Calculated properties

Calculations on the Ga2Ti2Hf (100) surface (space group P4/mbm) (film thickness 7.2 Å) with rev-vdW-DF2 yield an electronic density of states near the Fermi level (within about 0.2 eV) of 1.275 states/eV per atom. With DFT-PBEsol, we obtain for VNbTaN3 (space group P3m1) an electronic density of states near the Fermi level (within about 0.4 eV) of 0.180 states/eV per atom, an arithmetic mean of the Voigt and Reuss shear moduli of 241.0 GPa, a VRH-averaged elastic modulus E of 586.6 GPa, an elastic constant C11 of 624.9 GPa, an elastic constant C12 of 208.8 GPa and an elastic constant C13 of 152.0 GPa.